First-principles data

adlayer of acac on the Al/Ir-terminated IrAl(110) surface, 1.79 nm² cell, acac: acetylacetonate by optB88-vdW//rev-vdW-DF2 (remark: not checked against measurements) → adlayer energy of formation normalized per adsorbate, 3.9 adsorbates per nm², reference gases CH4, H2O and H2 4.28 eV, adlayer energy of formation normalized per adsorbate, 4.5 adsorbates per nm², reference gases CH4, H2O and H2 4.56 eV
H_i point defect near the interface of a-HfO2 on a-In3GaZn2O8, depth of 7.0 Å in amorphous In3GaZn2O8 from interface 2, 1 O neighbor(s) in charge state +1, 2 In neighbor(s) in charge state -1 by TASK (remark: one site in one model; one charge is only metastable; the glass itself may hold the carrier; its depth differs with its charge; the same calculation in HSE06 missed its lab check) → Fermi level above the amorphous In3GaZn2O8 VBM at which charge states +1 and -1 have equal formation energy 2.29 eV
InGaZnO4 in a low-density amorphous state at 4.75 g/cm³, O atom (neighbours In at 2.07 Å (which has 5 O), In at 2.09 Å (4 O), In at 2.17 Å (5 O); 2.3 Å from the defect) at an O vacancy (charge +1; the missing O was bonded to 3 In; nearest metals In at 1.8 Å, In at 2.0 Å, In at 2.2 Å, Zn at 3.2 Å and Zn at 3.4 Å) by r2SCAN meta-GGA (remark: a learned potential made the glass; this form is never the stable one in HSE06) → N_s↑ − N_s↓ in the atom's PAW sphere 0.005 electrons, p-projected spin density integrated over the atomic PAW sphere 0.077 electrons
TiN(111) with a full monolayer of O at the next-layer N lattice sites and 1/3 ML H bonded to O, bis(cyclopentadienyl)dihydridomolybdenum adsorbed, 0.93 nm² supercell by rev-vdW-DF2//r²SCAN+rVV10 (remark: not checked against measurements) → energy of molecular adsorption, with negative values meaning bound -0.97 eV